DFT results

Within DFT (PBEsol), Ag2Te3Se (P-3m1) (wavelength: 633, thickness: 10) is found to have a least plasma energy over polarisations of 4.37 eV, a reflectance at 633 nm of 80 %, a plasmonic quality −ε1/ε2 at 633 nm of 1.24, a lightness L* of 92, a redness a* of 0.00 and a yellowness b* of 0.00.
Within r2SCAN meta-GGA, IrOBr2 (Immm) is found to have a least plasma energy over polarisations of 2.04 eV, a share of sunlight that a flat surface absorbs of 56 %, a plasmonic quality −ε1/ε2 at 633 nm of 0.00, a reflectance at 633 nm of 45 % and a transmittance of daylight through a film 10 nm thick of 79 %.
Within r2SCAN meta-GGA, KPt2B2 (Cmcm) is found to have a least plasma energy over polarisations of 1.08 eV, a share of sunlight that a flat surface absorbs of 69 %, a plasmonic quality −ε1/ε2 at 633 nm of 0.00, a reflectance at 633 nm of 15 % and a transmittance of daylight through a film 10 nm thick of 84 %.
Within DFT (PBEsol), Mg2TiRu2 (I4/mmm) (wavelength: 633, thickness: 10) is found to have a least plasma energy over polarisations of 3.93 eV, a ratio of the second-greatest to the greatest of the three principal plasma energies of 1, a reflectance at 633 nm of 56 %, a plasmonic quality −ε1/ε2 at 633 nm of 0.00, a lightness L* of 81 and a redness a* of -4.
Within DFT (PBEsol), Sr2Cu2Hg intermetallic (R-3m) (wavelength: 555, thickness: 10) is found to have a least plasma energy over polarisations of 3.15 eV, a ratio of the second-greatest to the greatest of the three principal plasma energies of 1, a reflectance at 555 nm of 63 %, a plasmonic quality −ε1/ε2 at 555 nm of 1.06, a lightness L* of 83 and a redness a* of 3.
Ba4Cd21Te5 (P321) (wavelength: 633, thickness: 10) was studied in r2SCAN+rVV10, where its least plasma energy over polarisations equals 0.08 eV and its ratio of the second-greatest to the greatest of the three principal plasma energies equals 1.
Within r2SCAN+rVV10, silver oxide (AgO) (C2/m) is found to have a least plasma energy over polarisations of 1.06 eV, a share of sunlight that a flat surface absorbs of 52 %, a plasmonic quality −ε1/ε2 at 633 nm of 0.31, a reflectance at 633 nm of 49 % and a contrast of the reflectance between polarisations at 633 nm of 42 points.
sodium copper sulfide (NaCu2S2) (P-3m1) was studied in r2SCAN meta-GGA, where its least plasma energy over polarisations equals 1.55 eV, its share of sunlight that a flat surface absorbs equals 59 % and its ratio of the second-greatest to the greatest of the three principal plasma energies equals 1.
CdSb7As (Cm) (wavelength: 633, thickness: 10) was studied in r2SCAN+rVV10, where its least plasma energy over polarisations equals 0.95 eV, its reflectance at 633 nm equals 66 %, its plasmonic quality −ε1/ε2 at 633 nm equals 0.07, its lightness L* equals 86, its redness a* equals 1 and its yellowness b* equals -5.
barium thorium phosphide (BaTh2P3) (P-3m1) was studied in r2SCAN+rVV10, where its least plasma energy over polarisations equals 2.02 eV, its share of sunlight that a flat surface absorbs equals 66 %, its plasmonic quality −ε1/ε2 at 633 nm equals 0.00, its reflectance at 633 nm equals 31 %, its transmittance of daylight through a film 10 nm thick equals 49 % and its contrast of the reflectance between polarisations at 633 nm equals 4 points.
Within DFT (PBEsol), yttrium nickel beryllium silicide (YNiBeSi) (Cmcm) (wavelength: 633, thickness: 10) is found to have a least plasma energy over polarisations of 2.74 eV, a reflectance at 633 nm of 54 %, a plasmonic quality −ε1/ε2 at 633 nm of 0.00, a lightness L* of 78, a redness a* of 0.00 and a yellowness b* of 5.
Hf3Hg2B4 (P-3m1) (wavelength: 1064, thickness: 10) was studied in r2SCAN meta-GGA, where its least plasma energy over polarisations equals 2.45 eV, its ratio of the second-greatest to the greatest of the three principal plasma energies equals 1, its reflectance at 1064 nm equals 69 %, its plasmonic quality −ε1/ε2 at 1064 nm equals 0.20, its lightness L* equals 80 and its redness a* equals 0.00.
Within DFT (PBEsol), tetragonal BaNi2P4 (wavelength: 633, thickness: 10) is found to have a least plasma energy over polarisations of 3.46 eV, a reflectance at 633 nm of 45 %, a plasmonic quality −ε1/ε2 at 633 nm of 0.00, a lightness L* of 71, a redness a* of 2 and a yellowness b* of 4.
CaTe3 (Im-3m) was studied in r2SCAN+rVV10, where its least plasma energy over polarisations equals 7.46 eV, its share of sunlight that a flat surface absorbs equals 14 %, its plasmonic quality −ε1/ε2 at 532 nm equals 7.23, its reflectance at 532 nm equals 90 % and its transmittance of daylight through a film 10 nm thick equals 79 %.
potassium copper telluride (KCuTe2) (P4/nmm) was studied in r2SCAN meta-GGA, where its least plasma energy over polarisations equals 0.16 eV, its share of sunlight that a flat surface absorbs equals 43 %, its transmittance of daylight through a film 200 nm thick equals 5 %, its ratio of the second-greatest to the greatest of the three principal plasma energies equals 1, its reflectance at 555 nm equals 44 % and its plasmonic quality −ε1/ε2 at 555 nm equals 0.05.
tantalum cobalt phosphide (TaCoP) (Pnma) (wavelength: 633, thickness: 10) was studied in r2SCAN meta-GGA, where its least plasma energy over polarisations equals 2.63 eV, its ratio of the second-greatest to the greatest of the three principal plasma energies equals 0.98, its reflectance at 633 nm equals 54 %, its plasmonic quality −ε1/ε2 at 633 nm equals 0.00, its lightness L* equals 77 and its redness a* equals 2.
silver copper gallium oxide (Ag2Cu2Ga6O9) (P21/m) (wavelength: 808, thickness: 10) was studied in r2SCAN meta-GGA, where its least plasma energy over polarisations equals 0.09 eV, its ratio of the second-greatest to the greatest of the three principal plasma energies equals 0.95, its width of the clear window above the lowest plasmon equals 0.00 eV, its reflectance at 808 nm equals 77 %, its plasmonic quality −ε1/ε2 at 808 nm equals 0.85 and its lightness L* equals 57.
yttrium cadmium silicide (YCdSi) (P-6m2) (wavelength: 633, thickness: 10) was studied in r2SCAN meta-GGA, where its least plasma energy over polarisations equals 3.56 eV, its reflectance at 633 nm equals 51 %, its plasmonic quality −ε1/ε2 at 633 nm equals 0.00, its lightness L* equals 76, its redness a* equals 1 and its yellowness b* equals 6.
Within r2SCAN meta-GGA, SrPo6Te2 (P4/nmm) is found to have a least plasma energy over polarisations of 0.10 eV, a share of sunlight that a flat surface absorbs of 11 %, a plasmonic quality −ε1/ε2 at 350 nm of 2.70, a reflectance at 350 nm of 75 %, a transmittance of daylight through a film 10 nm thick of 40 % and a contrast of the reflectance between polarisations at 350 nm of 4 points.
211 MAX phase Ta2AlC (wavelength: 633, thickness: 10) was studied in r2SCAN+rVV10, where its least plasma energy over polarisations equals 2.48 eV, its reflectance at 633 nm equals 48 %, its plasmonic quality −ε1/ε2 at 633 nm equals 0.00, its lightness L* equals 73, its redness a* equals 3 and its yellowness b* equals 4.
Within r2SCAN+rVV10, calcium nitride (CaN2) (C2/c) is found to have a least plasma energy over polarisations of 3.13 eV, a share of sunlight that a flat surface absorbs of 24 % and a share of daylight that a film 20 nm thick passes of 63 %.
Within r2SCAN+rVV10, KMo3Te3 (P63/m) (wavelength: 633, thickness: 10) is found to have a least plasma energy over polarisations of 0.14 eV, a width of the clear window above the lowest plasmon of 0.71 eV, a reflectance at 633 nm of 38 %, a plasmonic quality −ε1/ε2 at 633 nm of 0.00, a lightness L* of 69 and a redness a* of 1.
Within r2SCAN meta-GGA, potassium selenide (KSe) (P63/m) is found to have a least plasma energy over polarisations of 0.38 eV and a share of sunlight that a flat surface absorbs of 79 %.
Cs4Te2Cl3 (I4/mmm) was studied in r2SCAN+rVV10, where its least plasma energy over polarisations equals 0.00 eV, its share of sunlight that a flat surface absorbs equals 44 %, its plasmonic quality −ε1/ε2 at 633 nm equals 3.33, its reflectance at 633 nm equals 63 % and its share of daylight that a film 10 nm thick passes equals 97 %.